| Formula | Space group | Theory | Volume [Å³/atom] |
|---|---|---|---|
| Ag4CoO4 | P42/nmc | r²SCAN | 19.9 |
| FeHf(PO4)2 | No. 12 | r2SCAN+U | 12.1 |
| SrZrTiO5 | Pmn21 | r²SCAN | 12.9 |
| Cu3AlS4 | No. 156 | r2SCAN+rVV10 | 17.4 |
| Cs2Zn3SnP4 | No. 132 | GGA-PBE | 26.2 |
| CoNi2Al4 | P4/mmm | r²SCAN | 13.1 |
| SbI3Br2Cl6 | No. 2 | r2SCAN+D4 | 33.9 |
| Rb2WNF5 | Cm | r²SCAN | 17.1 |